Compound  Space group  Functional  Directionally averaged hole effective mass (harmonic mean) [m0]
K2InTlI6  R3  r²SCAN  1.133